Calculated properties

gas-phase ion-pair formation e⁻ + AuMe(PF3) → Au(PF3)⁺ + CH3⁻ + e⁻ by B2GP-PLYP-D3(BJ)//ωB97X-D3(BJ) (remark: not checked against measurements) => minimum energy thermochemically required for the reaction at 0 K 10.63 eV
the gas-phase dissociative ionization e⁻ + Nb(NtBu)Br → NbBr + NtBu⁺ (rearranged) + 2 e⁻ by PBE0-D3(BJ)//ωB97X-D3(BJ) (remark: not checked against measurements) => minimum energy thermochemically required for the reaction at 0 K 11.19 eV
reaction YOBr(g) + e⁻ → YO⁺(g) + Br(g) + 2e⁻ by ωB97M-V//ωB97X-D3(BJ) (remark: not checked against measurements) => minimum energy thermochemically required for the reaction at 0 K 10.11 eV
the gas-phase ion-pair formation e⁻ + SiH2FI → SiHFI⁺ + H⁻ + e⁻ by r2SCAN-D4//ωB97X-D3(BJ) (remark: not checked against measurements) => minimum energy thermochemically required for the reaction at 0 K 10.85 eV